Calculated properties

Within r2SCAN, Y2NiRh4As3 (P-4m2, no. 115) is found to have an Y 4d projected DOS at the Fermi level (states/eV per Y atom) of 0.41, a Ni 3d projected DOS at the Fermi level (states/eV per Ni atom) of 1.23, a Rh 4d projected DOS at the Fermi level (states/eV per Rh atom) of 0.50, an As 4s projected DOS at the Fermi level (states/eV per As atom) of 0.014 and an As 4p projected DOS at the Fermi level (states/eV per As atom) of 0.21.
SrMnO(BO3) (Pnma, no. 62) was studied in r²SCAN+U, where its conduction-band density-of-states effective mass equals 4.8 m0, its NC (300 K) equals 2.6e+20 cm⁻³, its energy separation to the next conduction band of the same spin equals 0.00 eV, its energy offset to the CBM of the other spin channel equals 1.10 eV, its mh* equals 2.1 m0 and its hole density-of-states effective mass equals 1.4 m0.
C17H16OS (P-1, no. 2) was studied in r²SCAN+rVV10, where its average volume per atom equals 9.3 Å^3/atom.
Within r2SCAN, ThPaNi2As2 (P-3m1, no. 164) is found to have an average QTAIM atomic volume of Th of 22.7 Å³, an average QTAIM atomic volume of Pa of 20.3 Å³, an average QTAIM atomic volume of Ni of 14.7 Å³ and an average QTAIM atomic volume of As of 20.4 Å³.
Within r2SCAN, Sr2Pd3Ga4Si (P-4m2) is found to have a plasma energy of 4.47 eV, a vF,rms of 5.69 ×10⁵ m/s, a product of electrical resistivity ρ and carrier mean free path λ of 14.7 ×10⁻¹⁶ Ω m², a minimum plasma frequency of 2.17 eV, a max. plasma freq. of 5.25 eV and a ρλ product along the best axis of 10.8 ×10⁻¹⁶ Ω m².
Within r²SCAN+rVV10 shifted to the HSE06 gap, calcium hydride iodide (P4/nmm, no. 129) is found to have a n(E ⊥ c) at 589 nm of 2.12 and an index of refraction along c at a wavelength of 589 nm of 2.11.
Ni4Rh2Pt3 (C2/m, no. 12) was studied in r2SCAN, where its ⟨q_Bader⟩(Ni) equals 0.33 e, its ⟨q_Bader⟩(Rh) equals 0.03 e and its ⟨q_Bader⟩(Pt) equals -0.45 e.
TiRh2Zn (Fm-3m) was studied in r2SCAN, where its 450 nm reflectance equals 58 %, its 550 nm reflectance equals 43 %, its 633 nm reflectance equals 50 % and its 650 nm reflectance equals 52 %.
CrFeSb (F-43m, no. 216) was studied in r²SCAN + spin-orbit coupling, where its spin magnetization μ₀M equals 0.23 T.
ErIBr2 (C2/m, no. 12) was studied in r²SCAN+rVV10, where its me* (3° from [101]) equals 0.62 m0, its electron effective mass me* along the b direction equals 0.63 m0 and its me* (4° from [10−1]) equals 2.1 m0.
La2Rh2Al3 (C2/m) was studied in r2SCAN, where its elastic constant C11 equals 120 GPa, its elastic constant C12 equals 76.1 GPa, its elastic constant C13 equals 60.4 GPa, its elastic constant C22 equals 147 GPa, its elastic constant C23 equals 69.5 GPa and its elastic constant C33 equals 145 GPa.
PrCoSb2 (P4/nmm, no. 129) was studied in r2SCAN, where its ΔHf equals -0.68 eV/atom.
Within r2SCAN, Sc6Pt5In (Cmmm, no. 65) is found to have a calculated SOC-corrected band gap of 0.00 eV.
Rb2RuO4 (Pnma) was studied in HSE06, where its calculated direct band gap equals 2.69 eV.
HoNiGe3 (Cmmm) was studied in r2SCAN (remark: 4f levels left out), where its calculated electronic band gap equals 0.00 eV.
Cs4NaPu3Br12 (Im-3m, no. 229) was studied in r²SCAN+rVV10, where its ΔHf equals -1.96 eV/atom.